We ran DFT-HSE06 on TaNb (#25) (remark: doubtful: it includes the strain energy of another functional's geometry) and found that its relative energy vs. Fd-3m ordering is -2.904 meV/atom.

We ran DFT (LDA) on NbW (Cmmm) (remark: doubtful: it includes the strain energy of another functional's geometry) and found that its relative energy vs. Fd-3m ordering is 13.56 meV/atom.

We ran AM05 on TiW (#65) (remark: doubtful: it includes the strain energy of another functional's geometry) and found that its relative energy vs. Fd-3m ordering is 14.60 meV/atom.